Within r2SCAN, monoclinic TiV (Pm, No. 6) is found to have a magnetic moment of 0.00 μB per atom. Within r2SCAN, orthorhombic LaCuAsP (Imm2, No. 44) is found to have a resistivity times mean free path along worst axis of 43.2 ×10⁻¹⁶ Ω m². Within r2SCAN, BiReO4 (Cmcm) is found to have a states at Fermi level with spin-orbit coupling of 0.20 per eV per atom. Within r2SCAN shifted to the HSE06 gap, triclinic Ca2B8O13(OH)2 (P-1, No. 2) is found to have a refractive index at long wavelengths of 1.59, an electronic permittivity of 2.52, a refractive index at 589 nm of 1.60, a birefringence at long wavelengths of 0.049, a birefringence at 589 nm of 0.050 and a Abbe number of 86.